1. AuZn4LiSi4F30 (P-1, #2): r2SCAN+rVV10 volume 11 Å³ per atom
2. Cu2La3SrN4 (Amm2, #38), face: (0 1 0): r2SCAN surface energy of the lowest termination of (010) 0.75 J/m², work function of the lowest termination of (010) 1.88 eV
3. SnTiPbO6 (P4_2nm, #102): G0W0 from r2SCAN theoretical band gap by G0W0 3.13 eV
4. Ga10O14S (C2/m, #12): r2SCAN volume 11 Å³ per atom
5. CoFeLu (Imma, #74): r2SCAN root-mean-square Fermi velocity 4.07 10⁵ m/s, plasma frequency along a 3.55 eV, plasma frequency along b 4.07 eV, plasma frequency along c 3.56 eV
6. (10-10)-oriented Al3VZr2 surface (P6_3/mmc, #194): r2SCAN surface energy 1.8 J/m²
7. GaPt4Mg (I4/mmm, #139): r2SCAN shear modulus 67 GPa, Young's modulus 182 GPa
8. Nb2CeC3 (P-3m1, #164): r2SCAN bulk modulus 235 GPa